Computed values

AlGe₂InSr (P3m1), Sn_Al defect, 1 in 9 by PBEsol -> mean density of states in a window of roughly ±0.4 eV centred on E_F 0.173 states/eV per atom
Ga₂In (Fd3̄m), Sn_Ga defect, 1 in 16 by vdW-DF3-opt2 (remark: doubtful) -> mean density of states in a window of roughly ±0.4 eV centred on E_F 0.436 states/eV per atom
L12 Ni₃Si, Au_Si defect, 11.1% Au by PBEsol -> mean density of states in a window of roughly ±0.4 eV centred on E_F 0.896 states/eV per atom
RuIn2 (P4/mmm), neutral Ru vacancy, 24-atom cell by r2SCAN -> mean density of states in a window of roughly ±0.4 eV centred on E_F 0.455 states/eV per atom
ScSe (P6₃/mmc), neutral V_Se defect, 36-atom cell by LDA -> mean density of states in a window of roughly ±0.4 eV centred on E_F 0.730 states/eV per atom
As₂HfNi₂ (P3̄m1), Pt_Ni defect, 1 in 12 by PBEsol -> mean density of states in a window of roughly ±0.4 eV centred on E_F 0.577 states/eV per atom
OSn₂Ti₆ (P3̄m1) by r2SCAN -> mean density of states in a window of roughly ±0.4 eV centred on E_F 0.911 states/eV per atom
Hf₃S₃Se₂Te (P3m1), As_Te defect, 1 in 4 by LDA -> mean density of states in a window of roughly ±0.4 eV centred on E_F 0.172 states/eV per atom